First-principles data

Compound; Case; Functional; Remark; Result
the reaction Ru(cymene)(tmm)* → Ru(cyclo[C(CH(CH3)2)CHCHC(CH2)CHCH])(tmm)* + H* on Ru(0001) precovered with 7.5 NH per nm²; 1.59 nm² cell, cymene: p-cymene, tmm: trimethylenemethane; r²SCAN+rVV10//rev-vdW-DF2; "the same calculation in rev-vdW-DF2 missed its lab check on clean surfaces' barriers; the layer has a lower arrangement that the search missed"; energy barrier for the surface reaction from the adsorbed initial state 0.43 eV
the reaction Ir(MeCp)(chd)* → Ir(cyclo[CH2CHCHCHCHCH])(MeCp)* + H* on Ir(211) precovered with 7.7 O per nm²; 1.82 nm² cell, chd: 1,3-cyclohexadiene; r²SCAN+rVV10//rev-vdW-DF2; "the same calculation in rev-vdW-DF2 missed its lab check on clean surfaces' barriers; an adsorbate's ring lies on the surface, and has nearly left its metal; an adsorbed state may be short-lived; the barrier may be far too high, as the path may not begin at the reactant's lowest pose"; energy barrier for the surface reaction from the adsorbed initial state 0.77 eV
dissociation of BH2OC(CF3)(CHC(CF3)(O))* into hfac* and BH2* on the Rh(211) surface; hfac: hexafluoroacetylacetonate; optB88-vdW//rev-vdW-DF2; "the same calculation in rev-vdW-DF2 missed its lab check; a lower, chelated state may have been missed"; energy barrier for the surface reaction from the adsorbed initial state 1.24 eV
HCOOH(ads) → HCOO(ads) + H(ads) on Mo(110) at an I precoverage of 5.3 nm⁻²; simulation cell of 1.12 nm² in the surface plane; r²SCAN+rVV10//rev-vdW-DF2; "the same calculation in rev-vdW-DF2 missed its lab check on clean surfaces' barriers; the layer rearranges into a higher form than its reference, and a lower one may exist"; "energy barrier for the surface reaction from the adsorbed initial state 0.38 eV; reverse Ea relative to isolated adsorbed products 1.52 eV; change in apparent activation energy relative to the clean surface, both measured from the gas phase 0.61 eV"
elementary step C2H4* → 2CH2* on RuAl(110) (Al/Ru-terminated); -; optB88-vdW//rev-vdW-DF2; the same calculation in rev-vdW-DF2 missed its lab check; "energy barrier for the surface reaction from the adsorbed initial state 1.29 eV; transition-state energy referenced to the vapor-phase reactant 0.03 eV"